| Compound | Space group | Case | Functional | Remark | Result |
|---|---|---|---|---|---|
| WRu2Pd | P4/mmm | - | SevenNet-0 (machine-learned potential) | - | VRH shear modulus G 70.35 GPa; E_VRH 195.8 GPa; C11 398.0 GPa; C12 220.7 GPa; C13 286.6 GPa; C33 325.5 GPa |
| Ti2SiC | P4/mmm, No. 123 | [100] axis strained uniaxially by +1% | SevenNet-l3i5 (machine-learned potential) | - | strain energy per atom 0.549 meV atom⁻¹; uniaxial stress (tension positive) 1.299 GPa |
| Ta-Mo-Cu-Al compound TaMo2Cu6Al3 | Cmmm, No. 65 | - | r2SCAN | - | density of electronic states g(E) within roughly 0.4 eV on either side of the Fermi level 0.354 states/eV per atom; ω_max(Γ) of the simulation cell 367.6 cm-1; mixing enthalpy with respect to P4/mmm TaCu2Al and P4/mmm MoCu2Al -16.79 meV atom⁻¹ |
| Ni3AgN (nickel silver nitride) | Pm-3m, No. 221 | - | PBEsol | - | calculated band gap E_g 0.0 eV |
| CuAl2-type In2Cu | I4/mcm | +4.5% shear strain between [001] and [100] | r2SCAN | - | average nearest-neighbor distance ⟨d_NN⟩ 2.744 angstrom; shortest center-to-vertex distance in the Cu coordination polyhedron 2.685 angstrom; longest Cu–neighbour distance in the first coordination sphere 2.854 angstrom |
| MgZrTiO5 (magnesium zirconium titanium oxide) | Cmc2_1, No. 36 | - | PBEsol+DMFT | - | largest screened d-shell local moment in the paramagnetic phase 0.000 μB; max. d-shell μ_inst 1.165 μB |
| GaAl3P3As | Pmm2 | - | PET-OMAD-S (machine-learned potential) | - | θ_D^el 434.6 K |
| YVB4 (yttrium vanadium boride) | P6/mmm, No. 191 | - | LAK | - | cell volume per atom 10 Å³/atom |
| Cu4P (copper phosphide) | I4/m, No. 87 | - | PBEsol | - | wavenumber of the lowest-lying optical phonon at the Brillouin zone centre (negative if imaginary) 89.79 cm-1 |
| InAl2As2Sb | P3m1 | - | r2SCAN | - | wavenumber of the lowest-lying optical phonon at the Brillouin zone centre (negative if imaginary) 44.83 cm-1 |
| CaLa2AlO (calcium lanthanum aluminum oxide) | P4/mmm, No. 123 | - | SevenNet-0 (machine-learned potential) | - | wavenumber of the lowest-lying optical phonon at the Brillouin zone centre (negative if imaginary) -61.52 cm-1 |
| Ti-Zn-Co compound Ti3ZnCo2 | P4/mmm, No. 123 | - | PBEsol | - | cell volume per atom 13 Å³/atom |
| Rb2InBiI6 | R3 | at 3 GPa | r2SCAN | - | calculated direct gap E_g,dir 1.073 eV |
| ZnCd2SeTeS | Cc, No. 9 | - | PET-MAD-S 1.6 (machine-learned potential) | - | heat of formation -0.7 eV/atom |
| Sr-La-Cd-In compound SrLaCdIn | F-43m, No. 216 | - | LDA (VWN) | - | density of electronic states g(E) within roughly 0.2 eV on either side of the Fermi level 0.698 states/eV per atom; mean Fermi velocity ⟨v_F⟩ 3.397 10⁵ m/s |
| IrGe2 (iridium germanide) | I4/mcm, No. 140 | - | r2SCAN | - | ρ 11.77 g/cm^3; average nearest-neighbor distance ⟨d_NN⟩ 2.539 angstrom; a-axis lattice constant 5.862 angstrom; lattice parameter c 5.543 angstrom; shortest Ir–X distance (X any atom) 2.626 angstrom |
| RbK2LaBr6 (rubidium potassium lanthanum bromide) | R3, No. 146 | -1% biaxial strain parallel to (0001) | MACE-MPA-0+D3(BJ) (machine-learned potential) | - | cell volume per atom 41 Å³/atom |
| magnesium boronitride | P4/mmm, No. 123 | -3% biaxial strain parallel to (001) | PET-MAD-S 1.6 (machine-learned potential) | - | Tr(κ_L)/3 at 300 K 23.15 W m-1 K-1; κ_ph(300 K) perpendicular to the c axis 27.59 W m-1 K-1; κ_ph ∥ c at 300 K 14.29 W m-1 K-1; average lattice thermal conductivity of the isotopically pure crystal at 300 K 24.08 W m-1 K-1 |
| FeAlGe (iron aluminum germanide) | P4/nmm, No. 129 | +4.5% shear deformation between [110] and [001] | HSE06 | - | calculated band gap E_g 0.0 eV |
| Mg-Zr-Au-Zn compound MgZrAuZn | F-43m, No. 216 | - | MS-PBEl | - | density of electronic states g(E) within roughly 0.2 eV on either side of the Fermi level 0.396 states/eV per atom; mean Fermi velocity ⟨v_F⟩ 5.875 10⁵ m/s |
| Sn3C | P63mc | - | HSE06 | - | density of electronic states g(E) within roughly 0.2 eV on either side of the Fermi level 0.381 states/eV per atom |
| ordered Sr0.5Ca0.5Ga | Amm2, No. 38 | - | SCAN+rVV10 | - | density of electronic states g(E) within roughly 0.2 eV on either side of the Fermi level 0.471 states/eV per atom; mean Fermi velocity ⟨v_F⟩ 5.157 10⁵ m/s |
| Al6As5Sb | P-4m2, No. 115 | - | GFN1-xTB (tight binding) | without LO-TO splitting | highest phonon wavenumber at q = 0 (without LO–TO splitting) 390 cm-1 |
| Sr10MgCd | I4/mmm | on the lattice of Ca10MgCd | r2SCAN | - | wavenumber of the lowest-lying optical phonon at the Brillouin zone centre (negative if imaginary) 41.48 cm-1 |